compound & symmetry & system & method & remark & E$_f$ [eV per atom] & expt. \\
\hline
AlZrTaC$_3$ & C2/c, no. 15 & - & PW91 & - & -0.41 & - \\
TaCrN$_2$ & P$\bar{6}$, no. 174 & - & PBE+rVV10L & doubtful: it includes the strain energy of another functional's geometry & -0.70 & - \\
Ba$_3$HfTi$_2$O$_9$ & Pmm2, no. 25 & - & LAK & doubtful: it includes the strain energy of another functional's geometry & -3.55 & - \\
SbBN$_2$ & P$\bar{3}$m1, no. 164 & - & rev-vdW-DF2 & - & 0.39 & - \\
WPtSe2Te2 & P3m1 & - & MACE-MPA-0 (machine-learned potential) & doubtful: it includes the strain energy of another functional's geometry & -0.12 & - \\
SnSc$_2$Te$_4$ & - & 2D form & LDA & doubtful: it includes the strain energy of another functional's geometry & -0.84 & - \\
PbSi3C2Ge2 & P3m1 & - & PET-MAD-S 1.6 (machine-learned potential) & - & 0.52 & - \\
GaInPSb & C2/m, no. 12 & - & LDA & - & 0.09 & - \\
SrCuP & P6$_3$/mmc, no. 194 & - & PET-OMAD-S (machine-learned potential) & - & -0.85 & - \\
GeSi3 & R3 & - & PBEsol & doubtful: it includes the strain energy of another functional's geometry & 0.02 & - \\
monoclinic nickel diphosphide & - & - & PBEsol & - & -0.43 & formation enthalpy = -129.3 kJ/mol (298 K, relative to white phosphorus) \\
BaZrO2Se & P4/mmm & - & MACE-MPA-0 (machine-learned potential) & - & -2.56 & - \\
bismuth sodium titanate (NaBiTi$_2$O$_6$) & P4/mmm, no. 123 & - & SevenNet-0+D3(BJ) (machine-learned potential) & - & -2.50 & - \\
Al$_4$PAs$_2$Sb & Amm2, no. 38 & - & LDA & doubtful: it includes the strain energy of another functional's geometry & -0.38 & - \\
Sr$_5$Co$_2$RuO$_{10}$ & I4/mmm, no. 139 & - & PBE+U & - & -2.25 & - \\
NbTaSi & Ima2, no. 46 & - & PBE & doubtful: it includes the strain energy of another functional's geometry & -0.58 & - \\
Pb2HfRuO6 & I4/m & - & PBEsol & - & -1.86 & - \\
LiAg$_4$Sb$_2$ & R$\bar{3}$m, no. 166 & - & PBE & - & -0.09 & - \\
1T-TiTe2 & P-3m1 & - & LDA & doubtful: it includes the strain energy of another functional's geometry & -0.73 & formation enthalpy = -50.9 kcal/mol \\
CuTiS$_2$ & R$\bar{3}$m, no. 166 & - & PBEsol & - & -0.93 & - \\
ScGeSbTe$_4$ & R3m, no. 160 & - & r²SCAN & doubtful: it includes the strain energy of another functional's geometry & -0.55 & - \\
Nb$_2$WCrN$_4$ & Amm2, no. 38 & - & PBE & doubtful: it includes the strain energy of another functional's geometry & -0.96 & - \\
gold dioxide (AuO$_2$) & I4$_1$/amd, no. 141 & - & MACE-MPA-0 (machine-learned potential) & - & 0.13 & - \\
Ir$_2$Ni$_2$SiGe$_3$ & Pm, no. 6 & - & PBEsol & - & -0.45 & - \\
LuAuAl & F-43m & - & PBE & - & -0.59 & - \\
Mg$_3$S$_2$Se & R3, no. 146 & - & PET-MAD-S 1.6+D3(BJ) (machine-learned potential) & - & -1.64 & - \\
Ag$_5$CuSn$_6$ & P$\bar{3}$m1, no. 164 & - & PBEsol & - & -0.02 & - \\
CoAuSn8 & C222 & - & PBEsol & - & -0.13 & - \\
tungsten triselenide (WSe$_3$) & P4/mbm, no. 127 & - & RPBE & doubtful: it includes the strain energy of another functional's geometry & 0.00 & - \\
Ni4GeSi3 & Pm & - & PBE & doubtful: it includes the strain energy of another functional's geometry & -0.42 & - \\
SrCaRu$_2$O$_6$ & Imm2, no. 44 & - & vdW-DF-C09 & doubtful: it includes the strain energy of another functional's geometry & -2.14 & - \\
Ga$_2$AlN$_3$ & P3m1, no. 156 & - & PBE & doubtful: it includes the strain energy of another functional's geometry & -0.75 & - \\